V6O5F19 (space group P1); r²SCAN+U+rVV10 shifted to the HSE06 gap; lowest photon energy with direct absorption coefficient α_dir ≥ 1 μm⁻¹: 4.03 eV; calculated offset of the absorption onset above the band gap: 0.47 eV; lowest photon energy with direct absorption coefficient α_dir ≥ 10 μm⁻¹: 4.09 eV; absorption coefficient at 589 nm from direct transitions: 0.00 per μm; photovoltaic efficiency limit of a 0.5 μm film from direct optical transitions: 0.1 %
ZrAuZn3 (space group P2_1/m); DFT-r2SCAN; elastic constant C44: 90.6 GPa; elastic constant C55: 47.2 GPa; elastic constant C66: 53.6 GPa; elastic constant C15: 5.1 GPa; elastic constant C25: 3.0 GPa; elastic constant C35: -2.0 GPa
C2H5Cu2N5O5S (space group P2_1/c); r²SCAN+rVV10; modulus of rigidity: 17.9 GPa; tensile modulus: 46.3 GPa; Poisson's ratio σ: 0.29; density: 2.99 g/cm^3; B: 33.6 GPa; universal anisotropy index (5G_V/GR + KV/KR − 6): 1.6
WFe4Ir (space group F-43m); DFT-r2SCAN; incompressibility: 230 GPa
C2H2N8O3Pb (space group C2/c); r²SCAN+rVV10 shifted to the HSE06 gap; lowest photon energy with direct absorption coefficient α_dir ≥ 1 μm⁻¹: 4.26 eV; calculated offset of the absorption onset above the band gap: 0.03 eV; lowest photon energy with direct absorption coefficient α_dir ≥ 10 μm⁻¹: 4.34 eV; absorption coefficient at 589 nm from direct transitions: 0.00 per μm; photovoltaic efficiency limit of a 0.5 μm film from direct optical transitions: 0.0 %
ZrTi2Rh3 (space group P4/mmm); DFT-r2SCAN; hyperbolic spectral bandwidth Δ(ħω): 0.00 eV; mean imaginary dielectric constant ε₂ due to interband transitions at wavelengths of 800 to 2500 nm: 44
RaZnO2 (space group P3_121); DFT-r2SCAN; valence-band hole effective mass within the ab plane: 3.0 m_e; hole effective mass along the c axis: 3.9 m_e
FrAlO2 (space group Fd-3m); r²SCAN + SOC; spin splitting of the valence band: 0.00 meV; spin-splitting coefficient αVB: 0.00 eV Å; conduction-band spin splitting Δc: 0.00 meV; conduction band spin splitting parameter αc: 0.00 eV Å
Cu2FeScO4 (space group P-3m1); r²SCAN+U; calculated direct gap Eg^dir: 1.24 eV
CaMgAg6 (space group Pmm2); DFT-r2SCAN; elastic constant C44: 24.1 GPa; elastic constant C55: 19.3 GPa; elastic constant C66: 24.4 GPa
Rb3TaH8 (space group C2/c); DFT-r2SCAN; heat of formation: -0.28 eV atom⁻¹
Cs2KNiBr6 (space group P-3m1); r²SCAN+U+rVV10; degree of transport spin polarisation: 100 %